## Sc3InAl2N6 (space group C2/m), neutral Sc vacancy (site 2 of 2), 36-atom cell, from the pure elements
HSE06 results
remark: doubtful: it includes the strain energy of another functional's geometry
E_form: 10.36 eV

## monoclinic ordered Sn0.5Si3.5C (space group Cm), v_{C} (q = 0) defect (next to 2 Si), pure-element reservoirs, 30-atom supercell
r²SCAN results
E_form: 1.47 eV

## orthorhombic BaCaZnSb2 (space group Cmc21), Zn_{Ca} (q = 0) defect, pure-element reservoirs, 30-atom supercell
PET-OMAD-S (machine-learned potential) results
E_form: 2.58 eV

## CsNaSe (space group P4/nmm), neutral Se interstitial, 24-atom cell, from the pure elements
PBEsol results
E_form: 0.66 eV

## trigonal Rh3NiAl6 (space group P3m1), Ni_{Rh} (q = 0) defect (site 2 of 3), pure-element reservoirs, 30-atom supercell
PET-OMat-S (machine-learned potential) results
E_form: 0.59 eV

## TaWCr2 (space group P4/mmm), neutral N interstitial, 32-atom cell, from the pure elements
HSE06 results
remark: doubtful: it includes the strain energy of another functional's geometry
E_form: -1.28 eV

## cubic Ti3Ga (space group Pm-3n), v_{Ga} (q = 0) defect, 32-atom host supercell, Ga-rich regime
r2SCAN+SOC results
E_form: 4.09 eV

## triclinic Sr3Zn8Ga3 (space group P-1), v_{Ga} (q = 0) defect (5-fold site), pure-element reservoirs, 28-atom supercell
r2SCAN+D4 results
E_form: 1.21 eV